Al2GeMgN4 (space group #121) by GGA-PBEsol → static εr 8.8
BrI2Lu (space group #11), at the lattice parameters of LaBrI2 by GGA-PBEsol → static εr 16.1
Cd4MgTe5 (space group #82) by r²SCAN → static εr 9.9
F7LuRbY (space group #38), at the lattice parameters of CsYLuF7 by GGA-PBEsol → static εr 10.5